AlN, H_i defect, charge -1 by r2SCAN => Bader charge of Al (mean over 3 atoms 1.7 Å from the defect's centre) 2.41 e, Bader charge of N (mean over 6 atoms 2.3 Å from the defect's centre) -2.38 e, Bader charge of Al (mean over 3 atoms 2.6 Å from the defect's centre) 2.40 e, Bader charge of Al (mean over 3 atoms 3.6 Å from the defect's centre) 2.40 e
α-Al2O3, C_Al-N_O complex, charge -2, atom: Al with 5 O at 1.77 to 2.06 Å and 1 N at 2.10 Å, 2.1 Å from the defect by r2SCAN => Bader charge of Al (ground state) 2.50 e, change in the Bader charge of Al (from the perfect crystal) -0.01 e